Calculated properties

Task: estimate the r2SCAN+rVV10 result for C6H8N12Zn (P-1).
Answer: effective mass of electrons at an angle of 31° to [1−11] 3.9 m_0, conduction-band effective mass 15° off the ac-plane normal 9.1 m_0 and electron m* at 14° relative to the c axis 12 m_0

Task: estimate the r2SCAN result for Tl2Zn3RhF12 (C2/m).
Answer: electron m* at 21° relative to the a–b plane normal 9.7 m_0, electron effective mass m_e* along the b direction 18 m_0 and m_e* along [10−1] 47 m_0

Task: estimate the r2SCAN+rVV10 result for intermetallic Ba3Bi2 (I-42d).
Answer: in-plane electron effective mass m*_ab 0.28 m_0 and electron mass parallel to the c-axis 0.17 m_0

Q: What does r2SCAN+rVV10 give for LiPaS3 (lithium protactinium sulfide) (C2/m)?
A: The effective electron mass at 2° to the a direction is 10 m_0, the electron effective mass m_e* along the b direction is 13 m_0 and the electron m* at 2° relative to the a–b plane normal is 16 m_0.

Q: What does r2SCAN+rVV10 give for Rb5SbO4Cl2 (Amm2)?
A: The electron effective mass m_e* along the b direction is 0.51 m_0, the electron mass parallel to the c-axis is 0.55 m_0 and the electron effective mass m_e* along the a direction is 0.62 m_0.

Task: estimate the r2SCAN+U result for Cd2MnSbO6 (C2/m).
Answer: electron effective mass m_e* along the b direction 0.99 m_0 and m_n* at 9° to the bc-plane normal 26 m_0

Task: estimate the r2SCAN+rVV10 result for C12H4B2Br2Cl4 (C2/c).
Answer: electron effective mass m_e* along the b direction 2.8 m_0 and electron mass parallel to the c-axis 10 m_0

Q: What does r2SCAN give for Hf3Pt4Bi4 (I-42m)?
A: The in-plane electron effective mass m*_ab is 0.19 m_0 and the electron mass parallel to the c-axis is 0.44 m_0.

Task: estimate the r2SCAN+rVV10 result for PrHAt2 (R3m).
Answer: in-plane electron effective mass m*_ab 1.0 m_0 and electron mass parallel to the c-axis 0.43 m_0

Q: What does r2SCAN give for Pr2O2(CO3) (Cmcm)?
A: The electron effective mass m_e* along the a direction is 0.74 m_0, the electron effective mass m_e* along the b direction is 0.78 m_0 and the electron mass parallel to the c-axis is 2.7 m_0.

Task: estimate the r2SCAN+rVV10 result for Cs3Cd2Br2Cl5 (I4/mmm).
Answer: in-plane electron effective mass m*_ab 0.36 m_0 and electron mass parallel to the c-axis 0.86 m_0

Task: estimate the r2SCAN+rVV10 result for C12H8CuN2O4 (Cc).
Answer: electron effective mass m_e* along the a direction 31 m_0

Q: What does r2SCAN give for CuMgP2O7 (P-1)?
A: The effective mass of electrons at an angle of 2° to [110] is 8.5 m_0 and the effective mass of electrons at an angle of 4° to [1−10] is 20 m_0.

Task: estimate the r2SCAN+rVV10 result for C7H6N2S2 (P21/c).
Answer: electron effective mass m_e* along the b direction 1.6 m_0, effective electron mass at 21° to the a direction 3.6 m_0 and effective mass of electrons at an angle of 16° to [101] 6.3 m_0

Task: estimate the r2SCAN result for LiBO2 (I-42d).
Answer: in-plane electron effective mass m*_ab 0.58 m_0 and electron mass parallel to the c-axis 0.47 m_0

Q: What does r2SCAN+rVV10 give for C22H8F14N2O4 (P-1)?
A: The effective electron mass at 3° to the a direction is 1.5 m_0 and the electron effective mass m_e* along the b direction is 7.1 m_0.